First-principles data

| Compound | Symmetry | Method | Valence-band separation Ev1 − Ev2 [eV] |
|---|---|---|---|
| YAcWO6 | P312, #149 | r2SCAN | 0.23 |
| post-perovskite CaPtO3 | - | r2SCAN | 0.16 |
| Cs2PaOBr5 | I4mm | r²SCAN+rVV10 | 0.00 |
| Ac2In(SH)S4 | Cmc21, #36 | r2SCAN | 0.11 |
| Rb2AgSnBr5 | Cmc21, #36 | r²SCAN+rVV10 | 0.00 |
| Ca3Ti2O7 | Imm2 | r2SCAN | 0.05 |
| Li7TaO6 | R3 | r2SCAN | 0.07 |
| Li3Y2AcS6 | C2/m, #12 | r2SCAN | 0.17 |
| Na2CeCu2Se4 | C2/m | r2SCAN | 0.38 |
| La2NSeF | C2/m, #12 | r2SCAN | 0.28 |
| SiCCl3F3 | C2/m | r²SCAN+rVV10 | 0.00 |
| YAcF6 | P42/m, #84 | r2SCAN | 0.00 |
| TlPbTmCl6 | P-31c, #163 | r²SCAN+rVV10 | 0.00 |
| Dy2Se3 | Pnma, #62 | r2SCAN | 0.23 |
| CaCl2 | P42/mnm, #136 | r²SCAN+rVV10 | 0.23 |
| Sr3CaO4 | Cmmm, #65 | r2SCAN | 0.00 |
| SrAsH | R3m | r2SCAN | 0.00 |
| K2LiSrBr5 | Cmc21, #36 | r²SCAN+rVV10 | 0.00 |
| Ca4SeS3 | P2/c, #13 | r2SCAN | 0.00 |
| C10H6CoN6NaO8 | P-1, #2 | r²SCAN+rVV10 | 0.03 |
| Li2PbCdBr6 | R3, #146 | r²SCAN+rVV10 | 0.44 |
| BaGa2TeO6 | C2/c | r2SCAN | 0.17 |
| RaReH9 | P63/mmc | r2SCAN | 0.00 |
| Rb2BrF7 | C2/c, #15 | r2SCAN | 0.00 |